Computed values

| Crystal | Symmetry | Functional | Result |
|---|---|---|---|
| SrZrTiIr₂ | I4̄m2, No. 119 | r2SCAN | unscreened free-electron (Drude) plasma energy 3.12 eV; minimum unscreened plasma energy over polarizations 2.92 eV; lowest bulk plasmon energy 10.22 eV; absorptance averaged over the solar spectrum in the opaque limit 52 %; VLT (10 nm film) 29 %; hyperbolic bandwidth 0.00 eV |
| Ca₂Rh₂Sb | C2/c, No. 15 | r2SCAN | unscreened free-electron (Drude) plasma energy 2.47 eV; minimum unscreened plasma energy over polarizations 1.67 eV; lowest bulk plasmon energy 12.06 eV; plasmonic FOM (−Re ε/Im ε) at 633 nm 0.06; absorptance averaged over the solar spectrum in the opaque limit 47 %; VLT (10 nm film) 31 % |
| Li7Ge2 | Cmmm | r2SCAN | unscreened free-electron (Drude) plasma energy 2.47 eV; minimum unscreened plasma energy over polarizations 1.21 eV; lowest bulk plasmon energy 12.67 eV; onset of interband transitions 0.51 eV; absorptance averaged over the solar spectrum in the opaque limit 53 %; VLT (10 nm film) 22 % |
| U₂Co₂Sn | P4/mbm, No. 127 | r2SCAN | unscreened free-electron (Drude) plasma energy 2.89 eV; minimum unscreened plasma energy over polarizations 2.75 eV; lowest bulk plasmon energy 15.43 eV; absorptance averaged over the solar spectrum in the opaque limit 41 %; VLT (10 nm film) 17 %; hyperbolic bandwidth 0.00 eV |
| Pd₅Zn₂In | Pbam, No. 55 | r2SCAN | unscreened free-electron (Drude) plasma energy 4.60 eV; minimum unscreened plasma energy over polarizations 4.30 eV; plasmonic FOM (−Re ε/Im ε) at 633 nm 0.68; absorptance averaged over the solar spectrum in the opaque limit 34 %; VLT (10 nm film) 26 %; hyperbolic bandwidth 0.00 eV |
| NiVTe | P3̄m1, No. 164 | r²SCAN+rVV10 | unscreened free-electron (Drude) plasma energy 1.52 eV; minimum unscreened plasma energy over polarizations 0.77 eV; lowest bulk plasmon energy 17.88 eV; absorptance averaged over the solar spectrum in the opaque limit 54 %; VLT (10 nm film) 23 %; hyperbolic bandwidth 0.00 eV |
| MgWNi6 | P4/mmm | r2SCAN | unscreened free-electron (Drude) plasma energy 2.17 eV; minimum unscreened plasma energy over polarizations 2.11 eV; lowest bulk plasmon energy 10.89 eV; plasmonic FOM (−Re ε/Im ε) at 633 nm 0.17; absorptance averaged over the solar spectrum in the opaque limit 35 %; VLT (10 nm film) 12 % |
| MgAg2ZnGa2 | P21/m | r2SCAN | unscreened free-electron (Drude) plasma energy 4.60 eV; minimum unscreened plasma energy over polarizations 4.17 eV; lowest bulk plasmon energy 11.31 eV; plasmonic FOM (−Re ε/Im ε) at 633 nm 0.48; absorptance averaged over the solar spectrum in the opaque limit 30 %; VLT (10 nm film) 14 % |
| Tl₂Te₂Se₃ | C2/m, No. 12 | r²SCAN+rVV10 | unscreened free-electron (Drude) plasma energy 4.09 eV; minimum unscreened plasma energy over polarizations 0.94 eV; lowest bulk plasmon energy 13.86 eV; absorptance averaged over the solar spectrum in the opaque limit 58 %; VLT (10 nm film) 41 %; hyperbolic bandwidth 0.86 eV |
| Cu₅Zn₄ | I4/mmm, No. 139 | r2SCAN | unscreened free-electron (Drude) plasma energy 9.44 eV; lowest bulk plasmon energy 11.80 eV; plasmonic FOM (−Re ε/Im ε) at 633 nm 4.2; absorptance averaged over the solar spectrum in the opaque limit 17 %; VLT (10 nm film) 43 %; hyperbolic bandwidth 0.00 eV |
| VPt₅P | P4/mmm, No. 123 | r2SCAN | unscreened free-electron (Drude) plasma energy 3.41 eV; minimum unscreened plasma energy over polarizations 3.09 eV; lowest bulk plasmon energy 22.45 eV; absorptance averaged over the solar spectrum in the opaque limit 43 %; VLT (10 nm film) 14 %; hyperbolic bandwidth 0.00 eV |
| ZnGaSb2 | I-42d | r²SCAN+rVV10 | unscreened free-electron (Drude) plasma energy 4.56 eV; minimum unscreened plasma energy over polarizations 4.45 eV; lowest bulk plasmon energy 14.28 eV; absorptance averaged over the solar spectrum in the opaque limit 54 %; VLT (10 nm film) 68 %; hyperbolic bandwidth 0.00 eV |
| Y₃NiIr₂Al₃ | P6̄2m, No. 189 | r2SCAN | unscreened free-electron (Drude) plasma energy 3.27 eV; minimum unscreened plasma energy over polarizations 2.73 eV; lowest bulk plasmon energy 14.98 eV; plasmonic FOM (−Re ε/Im ε) at 633 nm 0.07; absorptance averaged over the solar spectrum in the opaque limit 40 %; VLT (10 nm film) 21 % |
| Sr₂PtGa₂ | C2/m, No. 12 | r2SCAN | unscreened free-electron (Drude) plasma energy 3.25 eV; minimum unscreened plasma energy over polarizations 1.98 eV; lowest bulk plasmon energy 11.54 eV; plasmonic FOM (−Re ε/Im ε) at 633 nm 0.57; absorptance averaged over the solar spectrum in the opaque limit 39 %; VLT (10 nm film) 40 % |
| Pd2CuAg | R-3m | r2SCAN | unscreened free-electron (Drude) plasma energy 6.38 eV; minimum unscreened plasma energy over polarizations 5.78 eV; plasmonic FOM (−Re ε/Im ε) at 633 nm 0.49; absorptance averaged over the solar spectrum in the opaque limit 33 %; VLT (10 nm film) 27 %; hyperbolic bandwidth 0.00 eV |
| Sr2Pt2Ge | C2/c | r2SCAN | unscreened free-electron (Drude) plasma energy 2.80 eV; minimum unscreened plasma energy over polarizations 1.85 eV; lowest bulk plasmon energy 11.98 eV; absorptance averaged over the solar spectrum in the opaque limit 50 %; VLT (10 nm film) 32 %; hyperbolic bandwidth 0.00 eV |
| Zn₃Ga₂ | R3̄m, No. 166 | r2SCAN | unscreened free-electron (Drude) plasma energy 10.28 eV; minimum unscreened plasma energy over polarizations 9.49 eV; lowest bulk plasmon energy 13.06 eV; plasmonic FOM (−Re ε/Im ε) at 633 nm 2.3; absorptance averaged over the solar spectrum in the opaque limit 9 %; VLT (10 nm film) 9 % |
| La₃Mg₉Ag₂ | Immm, No. 71 | r2SCAN | unscreened free-electron (Drude) plasma energy 2.75 eV; minimum unscreened plasma energy over polarizations 2.51 eV; lowest bulk plasmon energy 10.37 eV; plasmonic FOM (−Re ε/Im ε) at 633 nm 0.74; absorptance averaged over the solar spectrum in the opaque limit 32 %; VLT (10 nm film) 31 % |
| SmCuIn | P-62m | r2SCAN | unscreened free-electron (Drude) plasma energy 3.43 eV; minimum unscreened plasma energy over polarizations 2.51 eV; lowest bulk plasmon energy 12.91 eV; absorptance averaged over the solar spectrum in the opaque limit 44 %; VLT (10 nm film) 23 %; hyperbolic bandwidth 0.00 eV |
| Ta3W2Mo3 | Pmmm | r2SCAN | unscreened free-electron (Drude) plasma energy 7.33 eV; minimum unscreened plasma energy over polarizations 7.14 eV; lowest bulk plasmon energy 10.61 eV; plasmonic FOM (−Re ε/Im ε) at 633 nm 0.17; absorptance averaged over the solar spectrum in the opaque limit 35 %; VLT (10 nm film) 21 % |
| BaPt₂Al₃ | Cmcm, No. 63 | r2SCAN | unscreened free-electron (Drude) plasma energy 3.12 eV; minimum unscreened plasma energy over polarizations 2.56 eV; lowest bulk plasmon energy 11.71 eV; plasmonic FOM (−Re ε/Im ε) at 633 nm 0.15; absorptance averaged over the solar spectrum in the opaque limit 45 %; VLT (10 nm film) 33 % |
| Sc2Ru5AlSi2 | P4/mbm | r2SCAN | unscreened free-electron (Drude) plasma energy 3.43 eV; minimum unscreened plasma energy over polarizations 2.55 eV; lowest bulk plasmon energy 20.71 eV; absorptance averaged over the solar spectrum in the opaque limit 50 %; VLT (10 nm film) 25 %; hyperbolic bandwidth 0.00 eV |
| CaLa2BiN | P4/mmm | r²SCAN+rVV10 | unscreened free-electron (Drude) plasma energy 4.32 eV; minimum unscreened plasma energy over polarizations 4.23 eV; lowest bulk plasmon energy 1.90 eV; transparency window width above the plasmon energy 0.00 eV; absorptance averaged over the solar spectrum in the opaque limit 53 %; VLT (10 nm film) 74 % |
| YNi₂Zn₄ | P4₂/mnm, No. 136 | r2SCAN | unscreened free-electron (Drude) plasma energy 4.87 eV; minimum unscreened plasma energy over polarizations 4.39 eV; lowest bulk plasmon energy 13.13 eV; plasmonic FOM (−Re ε/Im ε) at 633 nm 0.41; absorptance averaged over the solar spectrum in the opaque limit 35 %; VLT (10 nm film) 27 % |
| ScTiAl | P6₃/mmc, No. 194 | r2SCAN | unscreened free-electron (Drude) plasma energy 2.16 eV; minimum unscreened plasma energy over polarizations 2.05 eV; lowest bulk plasmon energy 14.74 eV; plasmonic FOM (−Re ε/Im ε) at 633 nm 0.08; absorptance averaged over the solar spectrum in the opaque limit 44 %; VLT (10 nm film) 25 % |
| Ca3Ag2Ge4 | C2/m | r2SCAN | unscreened free-electron (Drude) plasma energy 3.14 eV; minimum unscreened plasma energy over polarizations 2.09 eV; lowest bulk plasmon energy 12.91 eV; absorptance averaged over the solar spectrum in the opaque limit 52 %; VLT (10 nm film) 33 %; hyperbolic bandwidth 0.00 eV |
| Sr₃Zn₄Sn₄ | Immm, No. 71 | r2SCAN | unscreened free-electron (Drude) plasma energy 3.11 eV; minimum unscreened plasma energy over polarizations 1.11 eV; lowest bulk plasmon energy 11.64 eV; absorptance averaged over the solar spectrum in the opaque limit 50 %; VLT (10 nm film) 18 %; hyperbolic bandwidth 0.49 eV |
| GaTi₄N₃ | P6₃/mmc, No. 194 | r2SCAN | unscreened free-electron (Drude) plasma energy 1.71 eV; lowest bulk plasmon energy 13.70 eV; plasmonic FOM (−Re ε/Im ε) at 633 nm 0.38; absorptance averaged over the solar spectrum in the opaque limit 38 %; VLT (10 nm film) 24 %; hyperbolic bandwidth 0.00 eV |
| Ta₃Nb₄Mo | P4/mmm, No. 123 | r2SCAN | unscreened free-electron (Drude) plasma energy 7.71 eV; minimum unscreened plasma energy over polarizations 6.98 eV; lowest bulk plasmon energy 11.52 eV; plasmonic FOM (−Re ε/Im ε) at 633 nm 0.06; absorptance averaged over the solar spectrum in the opaque limit 32 %; VLT (10 nm film) 23 % |
| SrBi(BO₃)₂ | C2/c, No. 15 | r2SCAN | unscreened free-electron (Drude) plasma energy 2.09 eV; minimum unscreened plasma energy over polarizations 0.28 eV; lowest bulk plasmon energy 1.13 eV; onset of interband transitions 1.24 eV; transparency window width above the plasmon energy 0.12 eV; absorptance averaged over the solar spectrum in the opaque limit 81 % |
| BaCa₄Zn | P4/mmm, No. 123 | r2SCAN | unscreened free-electron (Drude) plasma energy 3.02 eV; minimum unscreened plasma energy over polarizations 1.79 eV; lowest bulk plasmon energy 8.38 eV; plasmonic FOM (−Re ε/Im ε) at 633 nm 1.2; absorptance averaged over the solar spectrum in the opaque limit 35 %; VLT (10 nm film) 54 % |
| Ca₃Pt₈Cu | R3m, No. 160 | r2SCAN | unscreened free-electron (Drude) plasma energy 4.35 eV; plasmonic FOM (−Re ε/Im ε) at 633 nm 0.42; absorptance averaged over the solar spectrum in the opaque limit 36 %; VLT (10 nm film) 26 %; hyperbolic bandwidth 0.00 eV; average interband ε₂ between 800 and 2500 nm 42 |